ordered Ta1.5Nb0.5Ni (space group Fmm2, #42)
functional: LDA
formation energy: -0.2 eV/atom

W3IrPt2 (space group P4/mmm, #123)
functional: HSE06
remark: doubtful: it includes the strain energy of another functional's geometry
formation energy: -0.3 eV/atom

HgZn5S5Se (space group P3m1, #156)
functional: PBEsol+D3
remark: doubtful: it includes the strain energy of another functional's geometry
formation energy: -0.8 eV/atom

Zr2Pt (space group Immm, #71)
functional: PBEsol
formation energy: -0.7 eV/atom

ordered In0.5Al0.5Sb (space group Pmmn, #59)
functional: MACE-MPA-0 (machine-learned potential)
formation energy: 0.0 eV/atom

Ag3PSe4 (space group Pmn21, #31)
functional: r2SCAN
formation energy: -0.2 eV/atom

Cd2ZnTe3 (space group Cmc21, #36)
functional: vdW-DF2
remark: doubtful: it includes the strain energy of another functional's geometry
formation energy: -0.4 eV/atom

La2IrGaSb (space group P4/mmm)
functional: optB86b-vdW
remark: doubtful: it includes the strain energy of another functional's geometry
formation energy: -0.8 eV/atom

In2GaAlP4 (space group I-4)
functional: r2SCAN
formation energy: -0.5 eV/atom

BaAg2Sn3 (space group P6/mmm, #191)
functional: RPA@r²SCAN
remark: doubtful: it includes the strain energy of another functional's geometry
formation energy: -0.3 eV/atom

Te4As3PI4 (space group P3m1, #156)
functional: rVV10
formation energy: -0.3 eV/atom

Mg2CdZn3Te6 (space group P3m1, #156)
functional: PBEsol+D3
remark: doubtful: it includes the strain energy of another functional's geometry
formation energy: -0.5 eV/atom

ZnGeSe2 (space group P3m1, #156)
functional: LDA
formation energy: -0.4 eV/atom

InB3P2As2 (space group P3m1, #156)
functional: PBEsol
formation energy: -0.1 eV/atom

MgPb3S4 (space group P3m1, #156)
functional: vdW-DF-cx
formation energy: -0.7 eV/atom

BaAs2 (space group C2/c)
functional: PBEsol
formation energy: -0.8 eV/atom

ordered Ga0.6Al0.4N (space group I-4m2, #119)
functional: r2SCAN
formation energy: -1.0 eV/atom

In3AlAs2Sb2 (space group P3m1, #156)
functional: MACE-MPA-0+D3(BJ) (machine-learned potential)
formation energy: -0.1 eV/atom

ordered In0.25Al0.75P (space group P3m1, #156)
functional: HSE06
formation energy: -0.6 eV/atom

Ti4MoWAl6 (space group C2/m, #12)
functional: HSE06
formation energy: -0.3 eV/atom

Mg2Zn5S7 (space group R3m, #160)
functional: vdW-DF-cx
remark: doubtful: it includes the strain energy of another functional's geometry
formation energy: -1.0 eV/atom

Hf3Sc5In (space group Imm2, #44)
functional: HSE06
formation energy: 0.0 eV/atom

ZrTiAg2Cu2In2 (space group P-4m2, #115)
functional: PBEsol
formation energy: -0.1 eV/atom

KNa2H2F (space group Amm2)
functional: AM05
remark: doubtful: it includes the strain energy of another functional's geometry
formation energy: -0.9 eV/atom